LAK + defect scattering theory gives interstitial Cl in CoSi (space group P213) (remark: not checked against measurements; only the initial slope, as a whole at.% may add far less; may not be converged with the cell's size; a host atom left its site as it relaxed) a residual resistivity in the dilute limit of 1890 μΩ cm per at.%.
ωB97M-V//ωB97X-D3(BJ) predicts that the reactant complex of the gas-phase ligand exchange Ni(CH2CHCH2)Cp + AlH(CH3)2 → NiHCp + Al(CH2CHCH2)(CH3)2 (singlet) (remark: not checked against measurements) has an enthalpy at 298 K relative to the separated reactants of -76.6 kJ/mol.
HSE06 (partly with r²SCAN force constants) + T-matrix gives hydrogen in an interstitial position in wurtzite indium(III) nitride (charge +1) (remark: not checked against measurements; the defect's scattering is probably a little low; a weak resonance can come from the cell's size; from a small supercell, whose images affect the defect strongly; rough, as an atom is too loosely held to be harmonic) a resonant phonon-scattering frequency of 2.3 THz.
optB88-vdW//rev-vdW-DF2 gives the elementary step MoCl4* → MoCl3* + Cl* on CH3-covered Mo(110) with 7.1 preadsorbed CH3 per nm² (1.12 nm² cell) (remark: the same calculation in rev-vdW-DF2 missed its lab check on clean surfaces' barriers) an activation barrier from the adsorbed reactant of 0.68 eV, an energy of the transition state relative to the gas-phase reactant of -1.47 eV and an energy of the transition state less that on the clean surface, both relative to the gas of 4.01 eV.
PBE0-D3(BJ)/SMD//B3LYP-D4 gives the reaction of H2F3⁻(aq) with the low-k SiOCH model cluster Si(CH3)(OH)2-OSiH3 that cleaves the Si–O bond (3 further explicit waters, etchant at 1 mol/L, associative path) (remark: this method missed its lab check) a Gibbs energy of the product complex relative to the separated reactants (25 °C) of 12.3 kJ/mol.
transition-state theory on optB88-vdW//r²SCAN+rVV10 predicts that HfCl4 adsorbed on a full inhibitor layer of hexafluoroacetylacetone (enol) (bound by Hhfac → C5HO2F6* + ½ H2; 2.7 per nm²), less one molecule per cell, on bare Cu(111) (1.48 nm² cell) (remark: not checked against measurements; with estimated vibrations) has a Arrhenius activation energy of molecular desorption (250 °C) of 0.79 eV, a log10 of the rate constant of molecular desorption in s⁻¹ (150 °C) of 7.4, a log10 of the rate constant of molecular desorption in s⁻¹ (250 °C) of 9.2 and a log10 of the rate constant of molecular desorption in s⁻¹ (350 °C) of 10.4.
r²SCAN+rVV10 predicts that polar orthorhombic (Pca21) Hf0.5Zr0.5O2 with Ti on 6.25% of the cation sites (clamped to the polar phase's (111) plane at +3% biaxial strain, in its own lowest orientation, one quasi-random Hf15Zr15Ti2O64 cell) (remark: not checked against measurements) has an energy relative to the polar Pca21 film of 0.0 meV per formula unit.
transition-state theory on r²SCAN+rVV10 gives the reaction N-H* + HfCp(NMe2)3 → N-Hf(C5H5)(NMe2)2* + HNMe2 (HfCp(NMe2)3 = (cyclopentadienyl)tris(dimethylamido)hafnium) at a full inhibitor layer of benzotriazole (bound by benzotriazole + NH2* → C6H4N3* + NH3; 3.4 per nm²) on amorphous Si3N4 with 4.3 NH2 and 4.3 NH per nm² (1.16 nm² cell, gas at 10 Pa) (remark: not checked against measurements; from a constrained structure, not a true saddle; its edge-sharing tetrahedra may be unusually reactive; one patch of a glass that a learned potential made; the final products' energy is unknown; the slab has a lower form; with estimated vibrations) a log10 of the net rate per site in s⁻¹, ignoring competing reactions (150 °C) of -60.9, a log10 of the net rate per site in s⁻¹, ignoring competing reactions (250 °C) of -50.1 and a log10 of the net rate per site in s⁻¹, ignoring competing reactions (350 °C) of -42.7.
HSE06 on r²SCAN geometries gives an O atom (bonded to 3 In and 1 Zn at 2.00 to 2.45 Å) in amorphous In-Ga-Zn oxide (In:Ga:Zn = 3:1:1) (defect-free, quenched sample 1) (remark: such values missed their lab check; a learned potential made the glass) a quadrupole coupling C_Q of ¹⁷O of 2.52 MHz.
r²SCAN+rVV10//rev-vdW-DF2 predicts that adsorbed PF3 on the Si-terminated (011) facet of PtSi (axes chosen so that b < a < c) (remark: the same calculation in rev-vdW-DF2 missed its lab check on binding energies) has a harmonic free energy of adsorption at 10 Pa (200 °C) of 0.56 eV, a harmonic free energy of adsorption at 10 Pa (300 °C) of 0.81 eV and a harmonic free energy of adsorption at 10 Pa (400 °C) of 1.06 eV.
r²SCAN ΔSCF gives an O atom (of a hydroxyl; neighbours In at 2.31 Å (which has 4 O), In at 2.40 Å (6 O), In at 2.46 Å (7 O), In at 2.57 Å (6 O); H at 0.976 Å; 0.98 Å from the defect) at interstitial H (charge -1; as a hydroxyl; nearest metals Zn at 2.3 Å, In at 2.5 Å, In at 2.6 Å, In at 2.7 Å and In at 2.9 Å) in amorphous InGaZnO4 (cooled at 270 K/ps) (remark: a learned potential made the glass; metals trap two of the electrons, and in HSE06 such forms are almost never as stable as charge +1; without the cell's charged background, about 0.2 eV higher per unit of positive charge) a core-level O 1s binding-energy shift (relative to its element's mean in the defect-free film) of 1.00 eV.
PBEsol on HSE06 geometries predicts that a pair made of oxygen in an interstitial position and phosphorus incorporated on the silicon sublattice in 4H-silicon carbide (4H polytype, charge 0, spin 1/2, on the hexagonal site of Si, about Cs symmetry, nucleus: Si with 4 C at 1.88 to 1.90 Å, 2.71 Å from the atom with the most spin, mean of 2 alike) (remark: this charge is never the stable one) has a net spin on the atom (in its Voronoi cell) of 0.041 electrons.
ωB97X-D3(BJ) predicts that gaseous SiCl2(NHtBu)⁺ (singlet, cation of: (tert-butylamido)dichlorosilicon) has a Si-Cl distance (center to ligand) of 1.961 Å, a Si-N distance of 1.628 Å, a Cl-Si-Cl angle of 117 degrees, a smallest Cl-Si-N angle of 119 degrees and a largest Cl-Si-N angle of 124 degrees.
optB88-vdW//r²SCAN+rVV10 gives the reaction [C2H3O2]* + Mo(cht)(CO)3 → [C2H3O2]Mo(cht)(CO)2* + CO (Mo(cht)(CO)3 = tricarbonyl(cycloheptatriene)molybdenum) at a full inhibitor layer of acetic acid (bound by AcOH → C2H3O2* + ½ H2; 7.4 per nm²), less one molecule per cell, on bare tungsten(110) (1.48 nm² cell) (remark: not checked against measurements) a reaction energy (from the separated reactants to the adsorbed products) of 1.38 eV and a reaction energy (from the separated reactants to the separated products) of 1.57 eV.
r2SCAN predicts that an O atom (bonded to 2 In and 1 Ga; to 2 In and 2 Ga without the defect; 1.59 Å from the defect) at interstitial H (charge +1; as a hydroxyl; nearest metals Ga at 2.4 Å, Ga at 2.5 Å, In at 2.6 Å, In at 2.9 Å and In at 3.1 Å) in amorphous In-Ga oxide (In:Ga = 1:2) (remark: such values missed their lab check; a learned potential made the glass; the sign means little, as η is near 1) has a quadrupole coupling C_Q of ¹⁷O of -3.55 MHz and a field-gradient asymmetry η of 0.95.
rev-vdW-DF2 predicts that the reaction Ir(acac)3* → Ir(CH3C(O)CHC(CH2)O)(acac)2* + H* on Si-terminated IrSi(011) (axes b < a < c) (acac: acetylacetonate) (remark: the barrier may be too low, as DFT didn't follow the whole path) has a C-H distance in the transition state (breaking bond) of 1.83 Å, a magnitude of the transition state's imaginary frequency (rigid slab) of 179 cm-1, a net Bader charge on the adsorbate in the transition state of -1.33 e and a zero-point correction to the forward barrier of -0.18 eV.
RPBE//rev-vdW-DF2 predicts that the reaction MoO2Cl2* → MoO2Cl* + Cl* on Si-terminated tetragonal MoSi2(112) has an activation barrier from the adsorbed reactant of 0.19 eV and an energy of the transition state relative to the gas-phase reactant of -1.20 eV.
ωB97M-V/SMD//B3LYP-D4 gives F⁻-induced scission of the Ge-H bond of Ge(GeH3)2F-H (a Ge model cluster) in water (3 further explicit waters, etchant at 1 mol/L, associative path) (remark: this method missed its lab check; ωB97M-V's barriers for Ge and SiGe are far above those from measured etch rates) a gas-phase electronic part of the Gibbs energy barrier at 25 °C of 45.1 kJ/mol, a continuum solvation part of the Gibbs energy barrier at 25 °C of 55.3 kJ/mol, a zero-point part of the Gibbs energy barrier at 25 °C of -0.6 kJ/mol, a thermal enthalpy part of the Gibbs energy barrier at 25 °C of -2.7 kJ/mol and an entropic (-TΔS) part of the Gibbs energy barrier at 25 °C of 62.4 kJ/mol.
HISS gives interstitial O in amorphous In-Ga-Zn-O with an In:Ga:Zn atomic ratio of 5:1:6 (at a site where it rests at charge 0 as a peroxide ion, with O bonded to Zn at 2.05 Å, Zn at 2.16 Å, In at 2.22 Å, and O bonded to Zn at 1.94 Å, Zn at 2.24 Å, In at 2.32 Å, Zn at 2.46 Å) (remark: a learned potential made the glass; not checked against measurements, and a related check on crystals missed; one site in one model) a transition level below conduction band (0/-2) of 1.10 eV and a transition level above valence band (0/-2) of 1.92 eV.
r²SCAN + Boltzmann transport with a constant mean free path predicts that alpha-ZrSi (space group Pnma) (r2SCAN structure, axes b < c < a) (remark: not checked against measurements) has a transverse orbital magnetoresistance Δρ/ρ (averaged over three axes, with field times mean free path at 100 T nm) of 4.1 %, a transverse orbital magnetoresistance Δρ/ρ (averaged over three axes, with field times mean free path at 1000 T nm) of 120 %, a longitudinal orbital magnetoresistance Δρ/ρ (averaged over three axes, with field times mean free path at 100 T nm) of 1.8 % and a longitudinal orbital magnetoresistance Δρ/ρ (averaged over three axes, with field times mean free path at 1000 T nm) of 35 %.
LAK on r²SCAN geometries gives an O atom (bonded to 1 In, 2 Ga and 1 Zn; to 2 Ga and 1 Zn without the defect; 2.84 Å from the defect) at an O vacancy holding two H (charge +2; as one H on metal and a hydroxyl; the missing O was bonded to 2 Ga and 1 Zn; nearest metals Ga at 1.9 Å, Ga at 2.0 Å, Zn at 2.9 Å, Ga at 3.3 Å and Ga at 3.3 Å) in amorphous In-Ga-Zn oxide (In:Ga:Zn = 1:3:2) (remark: such values missed their lab check; a learned potential made the glass) a quadrupole coupling C_Q of ¹⁷O of -3.63 MHz.
r2SCAN gives an O vacancy near the interface of Al2O3 on 4H-SiC(0001) (0.5 Å into the amorphous Al2O3 from interface 2, the C face, (000-1), of 4H-SiC against Al2O3, at a site bonded to 1 Al + 1 C) (remark: one site in one model; shallow levels aren't counted) a stable charge with the Fermi level at the VBM of 4H-SiC of 0.00 e and a stable charge with the Fermi level at the CBM of 4H-SiC of -2 e.
a mean-field microkinetic model on rev-vdW-DF2 (worse than guessing on published processes) gives the RuCl4/(CH3)3CNH2 thermal ALD process for Ru on Ru(0001) (doses: 10 Pa for 2 s then 100 Pa for 10 s, with 5 s purges) (remark: this model missed its lab check; by-products leave only because the model's crowding weakens their binding; unlimited, CVD-like growth from an endless supply of gas) a net Ru growth per cycle (300 °C) of 2.1 atoms/nm².
PBEsol predicts that Mg2Cu (space group #70) (r2SCAN structure, axes a < b < c) has a ballistic conductance per area (across the (111) plane) of 0.596 ×10¹⁵ S/m².
PBEsol + Kubo-Greenwood predicts that a random distribution of B on the Si sublattice of tungsten disilicide (space group #139) (12.2 per 100 lattice sites, or 18% of the Si sites, atoms at rest, averaged over directions) (remark: not checked against measurements; the extrapolation to zero broadening is over 20% unsure; the host has few or slow carriers, so it may be off severalfold) has a residual resistivity of 43.9 μΩ cm and a residual resistivity per defect concentration of 3.6 μΩ cm per % of sites.
PBEsol predicts that a surface step running in the [010] direction on the (100) facet with aluminum termination of ruthenium aluminide (space group #221) (unreconstructed, one layer high, from the vicinal (501) surface with terraces 14.9 Å wide, lowest-energy edge termination in PBEsol at midway chemical potentials, whose least coordinated atom is Al with 6 neighbours, with 0.5 more Al atoms per period than the crystal and its terraces would have, mean over the Ru atoms with 13 neighbours within 3.09 Å) has an outward displacement from the bulk site (normal to the vicinal surface) of 0.05 Å, a mean change in its bond lengths from the bulk of -0.7 % and a centre of its occupied d states (relative to the Fermi level) of -2.37 eV.
ωB97M-V//r²SCAN+rVV10 predicts that the reaction O-H* + Ru(tmm)(CO)3 → O-Ru(CO)3(tmm·H)* (Ru(tmm)(CO)3 = tricarbonyl(trimethylenemethane)ruthenium) at a full inhibitor layer of butyl(dimethylamino)dimethylsilane (bound by SiMe2(nBu)(NMe2) + H* → SiC6H15* + C2H7N; 2.1 per nm²) on amorphous SiO2 with 4.1 OH per nm² (1.45 nm² cell) (remark: not checked against measurements; from a constrained structure, not a true saddle; one patch of a glass that a learned potential made; the slab has a lower form) has a transition-state energy (relative to the separated reactants) of 1.17 eV, an activation barrier (from the adsorbed state) of 1.64 eV and a shift of the transition-state energy by the inhibitor (inhibited less uninhibited surface, each at its best site) of 1.04 eV.
r²SCAN+rVV10 predicts that a top Ti atom (originally bonded to 5 O) carrying 3 OCH3 (the surface has 3 H on its O atoms) on (110)-oriented rutile TiO2 with a bare surface (1.15 nm² cell) (remark: a state may be metastable; sensitive to the slab's thickness) has a Bader charge of the Ti atom of 2.33 e, a total Bader charge of the ligands of -1.65 e, an outward displacement of the Ti atom of 2.18 Å, a length of the Ti atom's shortest bond to the surface of 1.97 Å and a number of the Ti atom's remaining bonds to the surface of 3.
r2SCAN gives W on Hf's site in monoclinic HfO2 (space group P21/c) (net spin 0 μB at charge +2 and 1 μB at charge +1) (remark: the host also self-traps holes; such barriers missed their lab check, and real ones can be far lower) a classical capture barrier from the configuration-coordinate curves (hole capture at charge +1) of 0.65 eV and a Marcus capture barrier (hole capture at charge +1) of 0.55 eV.
LAK on r²SCAN geometries gives an In atom (with a share of the trapped electrons; neighbours O at 2.09, 2.12 and 2.15 Å; nearest metal Zn at 2.65 Å; 2.56 Å from the defect) at interstitial H (charge -1; as a hydroxyl; nearest metals In at 2.5 Å, In at 2.6 Å, Zn at 2.6 Å, Zn at 2.8 Å and In at 2.9 Å) in non-crystalline In–Ga–Zn oxide with [In]:[Ga]:[Zn] = 1:1:2 (remark: such values missed their lab check, which had only other elements; a learned potential made the glass; metals trap two of the electrons, and in HSE06 such forms are almost never as stable as charge +1) a quadrupole coupling C_Q of ¹¹⁵In of 272 MHz and a field-gradient asymmetry η of 0.58.
r²SCAN on r²SCAN+rVV10 geometries gives a C atom (bonded to O and S) of intact adsorbed COS on clean (111) surface of rhodium (coverage 1.01 per nm²) (remark: at best metastable, as a reacted form is lower) a Bader charge of C (ground state) of 0.65 e, a Bader charge of C (with the core hole, counting its charge) of -0.15 e and an adsorbate's gain of Bader electrons with the core hole (which overstates the charge transfer) of 0.96.
r2SCAN gives a pair made of silicon incorporated on the gallium sublattice and lithium incorporated on the gallium sublattice in wurtzite gallium(III) nitride (charge -1, Cs symmetry, local vibrational mode: the 5th highest of 5 found about its light atoms, in a phonon gap) (remark: its lab check passed, but had no case like this; further local modes may be missing) a harmonic wavenumber of 400 cm-1 and a harmonic wavenumber (³⁰Si in place of ²⁸Si at the defect's Si) of 394 cm-1.